With PBE+D3(BJ), we obtain for a neutral vacant arsenic site (Va_As) (site 1 of 2) in trigonal Al4PAs2Sb (P3m1) (32-atom cell) a calculated ε(lowest unoccupied) − ε(highest occupied) of 0.000 eV.

With GGA-PBE, we obtain for a lead substitutional on bismuth (Pb_Bi) (site 2 of 2) in rhombohedral NiBi2TiS6 (R3) (1 in 8) (remark: not the ground state) a calculated ε(lowest unoccupied) − ε(highest occupied) of 0.000 eV.

With GGA-PBEsol, we obtain for a neutral arsenic-on-cadmium antisite (As_Cd) (site 1 of 2) in tetragonal Cd2SiGeAs4 (I-4) (32-atom cell) a calculated ε(lowest unoccupied) − ε(highest occupied) of 0.000 eV.

With r²SCAN, we obtain for Hf substituting for In (site 2 of 3) in In3GaAlSb5 (R3m) (1 in 12) (remark: doubtful: the moment doesn't fit the electron count, so bands are partly filled on this k-mesh) a calculated ε(lowest unoccupied) − ε(highest occupied) of 0.000 eV.

With DFT-LDA, we obtain for monoclinic BiSbSeTe2 (Cm) a calculated ε(lowest unoccupied) − ε(highest occupied) of 0.170 eV.

With HSE, we obtain for V substituting for W in 2H-WSe2 (P63/mmc) (under -0.5% of biaxial strain in the (0001) plane, 25% V) a calculated ε(lowest unoccupied) − ε(highest occupied) of 0.427 eV, a total magnetic moment per cell of 1 μB and a largest atomic spin magnetic moment of 1.134 μB.

With GGA-PBEsol, we obtain for a neutral nitrogen-on-bromine antisite (N_Br) in monoclinic ZnN4H8Br2 (C2/m) (30-atom cell) a calculated ε(lowest unoccupied) − ε(highest occupied) of 0.973 eV.

With GGA-PBEsol, we obtain for a magnesium substitutional on silicon (Mg_Si) (site 3 of 5) in monoclinic Ge3Si5 (Cm) (1 in 20) a calculated ε(lowest unoccupied) − ε(highest occupied) of 0.000 eV.